First-principles data

compound; symmetry; measured; method; result
Co7W6; No. 166; -; r2SCAN meta-GGA; net magnetic moment μ 0.5 μB/atom
InLu2F7; No. 65; -; HSE06 hybrid DFT; V/N 17 Å^3/atom
V4Sb2H; No. 139; -; DFT (PBEsol); heat of formation -0.2 eV atom⁻¹
BaTe; No. 216; BaTe (Fm-3m): formation enthalpy -64.4 kcal/mol, or -1.4 eV/atom (298 K); r2SCAN meta-GGA; heat of formation -1.8 eV atom⁻¹
Ga8CuSc2; No. 123; -; r2SCAN meta-GGA; net magnetic moment μ 0.0 μB/atom
RbTiBr3; P63/mmc; -; r2SCAN meta-GGA; "maximum local moment m_max 1.47 Bohr magnetons; magnetization 0.00 T; min(E_non-FM) − EFM -94 meV per magnetic atom"
AlCsGe3O8; No. 84; -; r²SCAN+rVV10; bulk modulus K 179 GPa
antiperovskite Rb3AuO; Pm-3m; -; r2SCAN meta-GGA; "D_calc 4.67 g cm⁻³; E_compound − E_competing phases 12 meV per atom; cohesive energy 2.45 eV atom⁻¹"
Sm3Bi2Te3; P63/mcm; -; DFT (PBE); V/N 32 Å^3/atom
CdZn3S4; P-43m; -; HSEsol; heat of formation -0.9 eV atom⁻¹
WHgO4; No. 141; WHgO4 (monoclinic, C2/c): density 9.212 g/cm³; r2SCAN meta-GGA; "D_calc 8.24 g cm⁻³; E_compound − E_competing phases 131 meV per atom; cohesive energy 4.86 eV atom⁻¹"
Fe2CoS6; No. 4; -; r²SCAN+rVV10; heat of formation -0.5 eV atom⁻¹